CoNi6Cu (space group P4/mmm, No. 123) (+1.6% uniaxial deformation along [001], cell otherwise fixed) was studied in PBE, where its electronic density of states near the Fermi level (within about 0.2 eV) equals 1.167 states/eV per atom, its near-EF spin polarization equals -71.09 % and its maximum spin magnetic moment on a single atom equals 1.788 μ_B.

Tl2SbBi (space group P4/mmm, No. 123) was studied in PBE+D3, where its electronic density of states near the Fermi level (within about 0.2 eV) equals 0.471 states/eV per atom.

Within PBE, LiPtF6 (space group R-3) (-0.75% biaxial strain in the (0001) plane) is found to have an electronic density of states near the Fermi level (within about 0.2 eV) of 0.975 states/eV per atom, a strain energy per atom of 0.079 meV per atom and a mean in-plane stress σ∥ (positive = tensile) of -0.188 GPa.

LiLa2ZnGa2 (space group P-6m2) was studied in WC, where its electronic density of states near the Fermi level (within about 0.2 eV) equals 1.243 states/eV per atom.

NbWS3Se (space group P3m1, No. 156) ((0001) in-plane biaxial strain of -2%) was studied in optB88-vdW, where its electronic density of states near the Fermi level (within about 0.2 eV) equals 0.475 states/eV per atom.

Within WC, B2 PtTi (space group Pm-3m) is found to have an electronic density of states near the Fermi level (within about 0.2 eV) of 1.405 states/eV per atom and a ⟨vF⟩ of 3.951 10⁵ m/s.

V4Zn5 (space group I4/mmm, No. 139) ((001) in-plane biaxial strain of +1.6%) was studied in WC, where its electronic density of states near the Fermi level (within about 0.2 eV) equals 0.645 states/eV per atom.

As measured, Fe0.5Ni0.5 (alloy, Fm-3m) has an ordered moment of 2.54 μB (single crystal, for Fe, 300 K, disordered, neutron scattering). NiFe (space group R-3m, No. 166) was studied in PBE, where its electronic density of states near the Fermi level (within about 0.2 eV) equals 0.911 states/eV per atom, its ⟨vF⟩ equals 3.442 10⁵ m/s, its near-EF spin polarization equals -61.92 % and its maximum spin magnetic moment on a single atom equals 2.554 μ_B.

Within optB88-vdW, TaNbN2 (space group Pmmn, No. 59) is found to have an electronic density of states near the Fermi level (within about 0.2 eV) of 0.430 states/eV per atom.

chromium monophosphide (space group P6_3/mmc, No. 194) was studied in LDA, where its electronic density of states near the Fermi level (within about 0.2 eV) equals 0.597 states/eV per atom and its ⟨vF⟩ equals 3.656 10⁵ m/s.

SrZrTe3 (space group P6_3/mmc, No. 194) (lattice parameters set to BaZrTe3 values) was studied in PBEsol (remark: doubtful), where its electronic density of states near the Fermi level (within about 0.2 eV) equals 0.416 states/eV per atom.

Sc2VN3 (space group P-3m1, No. 164) (uniaxial strain ∥ [11-20]: +3.6%) was studied in LDA, where its electronic density of states near the Fermi level (within about 0.2 eV) equals 0.293 states/eV per atom, its strain energy per atom equals 16.62 meV per atom and its uniaxial stress (tension positive) equals 14.81 GPa.